r²SCAN run on amorphous InGaZnO4 (cooled at 270 K/ps), In atom (bonded to 6 O; 2.65 Å from the defect) at interstitial H (charge -1; as a hydroxyl; nearest metals Ga at 2.2 Å, In at 2.6 Å, In at 2.6 Å, Zn at 2.9 Å and In at 3.4 Å) (remark: such values missed their lab check, which had only other elements; a learned potential made the glass; it may ionize in a larger cell; metals trap two of the electrons, and in HSE06 such forms are almost never as stable as charge +1) finished: ¹¹⁵In C_Q = 167 MHz, EFG asymmetry parameter η = 0.57
r²SCAN run on amorphous In-Zn oxide (In:Zn = 1:3), In atom (bonded to 5 O at 2.09 to 2.16 Å), defect-free, quenched sample 2 (remark: such values missed their lab check, which had only other elements; a learned potential made the glass) finished: ¹¹⁵In C_Q = 137 MHz, EFG asymmetry parameter η = 0.41
r²SCAN run on a-InGaZnO (In:Ga:Zn = 4:2:3), In atom (bonded to 5 O; 3.51 Å from the defect) at an O vacancy holding one H (charge +1; as H on metal; the missing O was bonded to 1 In, 1 Ga and 1 Zn; nearest metals Ga at 1.8 Å, In at 2.1 Å, Zn at 2.4 Å, In at 3.2 Å and Zn at 3.3 Å) (remark: such values missed their lab check, which had only other elements; a learned potential made the glass; the sign means little, as η is near 1) finished: ¹¹⁵In C_Q = 158 MHz, EFG asymmetry parameter η = 0.93
r²SCAN run on a-InGaZnO (In:Ga:Zn = 2:2:1), In atom (bonded to 6 O; 3.73 Å from the defect) at interstitial H (charge -1; as H on metal; nearest metals Ga at 1.7 Å, Zn at 1.7 Å, In at 3.0 Å, Ga at 3.0 Å and In at 3.2 Å) (remark: such values missed their lab check, which had only other elements; a learned potential made the glass; usually not the lowest form at this charge; includes a lasting rearrangement of the glass) finished: ¹¹⁵In C_Q = 195 MHz, EFG asymmetry parameter η = 0.33
HSE06 on r²SCAN geometries run on a-InGaZnO (In:Ga:Zn = 3:1:2), In atom (bonded to 6 O; 3.86 Å from the defect) at interstitial H (charge +1; as a hydroxyl; nearest metals Zn at 2.2 Å, Ga at 2.5 Å, In at 2.6 Å, In at 2.9 Å and In at 2.9 Å) (remark: such values missed their lab check, which had only other elements; a learned potential made the glass) finished: ¹¹⁵In C_Q = -192 MHz
HSE06 on r²SCAN geometries run on amorphous indium gallium oxide with an atomic In:Ga ratio of 3:1, In atom (bonded to 5 O; to 6 O without the defect; 2.28 Å from the defect) at an O vacancy (charge 0; the missing O was bonded to 4 In; nearest metals In at 1.9 Å, In at 2.1 Å, In at 2.3 Å, In at 3.0 Å and Ga at 3.2 Å) (remark: such values missed their lab check, which had only other elements; a learned potential made the glass; it may ionize in a larger cell) finished: ¹¹⁵In C_Q = 122 MHz
LAK on r²SCAN geometries run on amorphous In-Ga-Zn oxide (In:Ga:Zn = 5:1:6), In atom (bonded to 6 O; 2.61 Å from the defect) at interstitial H (charge -1; as a hydroxyl; nearest metals In at 2.6 Å, In at 2.7 Å, In at 2.7 Å, Zn at 2.8 Å and Ga at 2.9 Å) (remark: such values missed their lab check, which had only other elements; a learned potential made the glass; metals trap two of the electrons, and in HSE06 such forms are almost never as stable as charge +1; includes a lasting rearrangement of the glass) finished: ¹¹⁵In C_Q = 138 MHz
r²SCAN run on amorphous In-Zn oxide (In:Zn = 5:1), In atom (bonded to 6 O at 2.12 to 2.26 Å), defect-free, quenched sample 1 (remark: such values missed their lab check, which had only other elements; a learned potential made the glass) finished: ¹¹⁵In C_Q = 149 MHz, EFG asymmetry parameter η = 0.78
HSE06 on r²SCAN geometries run on glassy In2O3, In atom (bonded to 5 O at 2.06 to 2.32 Å), defect-free, quenched sample 3 (remark: such values missed their lab check, which had only other elements; a learned potential made the glass) finished: ¹¹⁵In C_Q = -195 MHz
r²SCAN run on a-InGaZnO (In:Ga:Zn = 10:1:1), In atom (bonded to 5 O; 2.75 Å from the defect) at interstitial H (charge +1; as a hydroxyl; nearest metals In at 2.7 Å, In at 2.7 Å, In at 2.8 Å, In at 2.8 Å and In at 2.9 Å) (remark: such values missed their lab check, which had only other elements; a learned potential made the glass) finished: ¹¹⁵In C_Q = 161 MHz, EFG asymmetry parameter η = 0.56
HSE06 on r²SCAN geometries run on amorphous In-Zn oxide (In:Zn = 1:1), In atom (bonded to 6 O; to 5 O without the defect; 2.89 Å from the defect) at interstitial H (charge +1; as a hydroxyl; nearest metals In at 2.6 Å, Zn at 2.6 Å, In at 2.7 Å, In at 2.9 Å and In at 3.0 Å) (remark: such values missed their lab check, which had only other elements; a learned potential made the glass; includes a lasting rearrangement of the glass) finished: ¹¹⁵In C_Q = -157 MHz
LAK on r²SCAN geometries run on a-InGaZnO (In:Ga:Zn = 1:1:4), In atom (bonded to 5 O; to 6 O without the defect; 2.44 Å from the defect) at an O vacancy (charge +2; the missing O was bonded to 1 In and 3 Zn; nearest metals Zn at 2.0 Å, Zn at 2.3 Å, In at 2.4 Å, Zn at 2.6 Å and Zn at 3.3 Å) (remark: such values missed their lab check, which had only other elements; a learned potential made the glass) finished: ¹¹⁵In C_Q = -382 MHz
HSE06 on r²SCAN geometries run on amorphous In-Ga-Zn oxide (In:Ga:Zn = 5:1:3), In atom (bonded to 5 O and 1 H; to 5 O without the defect; 2.31 Å from the defect) at an O vacancy holding one H (charge +1; as H on metal; the missing O was bonded to 3 In and 1 Zn; nearest metals Zn at 1.6 Å, In at 2.1 Å, In at 2.6 Å, Zn at 3.0 Å and In at 3.0 Å) (remark: such values missed their lab check, which had only other elements; a learned potential made the glass) finished: ¹¹⁵In C_Q = 322 MHz
LAK on r²SCAN geometries run on a-InGaZnO (In:Ga:Zn = 2:1:1), In atom (bonded to 6 O at 2.08 to 2.41 Å), defect-free, quenched sample 2 (remark: such values missed their lab check, which had only other elements; a learned potential made the glass) finished: ¹¹⁵In C_Q = -244 MHz
HSE06 on r²SCAN geometries run on amorphous In-Zn oxide (In:Zn = 2:1), In atom (bonded to 5 O at 2.06 to 2.24 Å), defect-free, quenched sample 2 (remark: such values missed their lab check, which had only other elements; a learned potential made the glass) finished: ¹¹⁵In C_Q = -86 MHz
r²SCAN run on a-InGaZnO (In:Ga:Zn = 4:1:1), In atom (bonded to 5 O at 2.08 to 2.28 Å), defect-free, quenched sample 1 (remark: such values missed their lab check, which had only other elements; a learned potential made the glass) finished: ¹¹⁵In C_Q = -153 MHz, EFG asymmetry parameter η = 0.58
HSE06 on r²SCAN geometries run on a-InGaZnO (In:Ga:Zn = 2:3:1), In atom (bonded to 5 O and 1 H; to 6 O without the defect; 1.92 Å from the defect) at an O vacancy holding one H (charge +1; as H on metal; the missing O was bonded to 2 In, 1 Ga and 1 Zn; nearest metals Ga at 1.8 Å, In at 2.1 Å, Zn at 2.5 Å, In at 2.5 Å and In at 3.6 Å) (remark: such values missed their lab check, which had only other elements; a learned potential made the glass; the sign means little, as η is near 1) finished: ¹¹⁵In C_Q = 182 MHz